Simulation summary

When a free-standing (101) film of 8 cation layers cut from polar orthorhombic (Pca21) HfO2 (polar axis c, at -1.5% biaxial strain, bare) is calculated with LDA on r2SCAN+rVV10 geometries (remark: not checked against measurements; it may have no barrier to the lower form; only metastable), the vacuum level (VL) offset of the +P face with respect to the −P face is -2.61 eV. We ran r2SCAN on r2SCAN+rVV10 geometries on a freestanding (111)-oriented Hf₀.₅Zr₀.₅O₂ thin film 8 cation layers thick, cut from the ferroelectric orthorhombic Pca2_1 phase (P ∥ c, alt. Hf/Zr planes, O swapped for 2 F on both sides, 4× per side per 45 Å²) (remark: not checked against measurements) and found that its vacuum level (VL) offset of the +P face with respect to the −P face is -1.93 eV.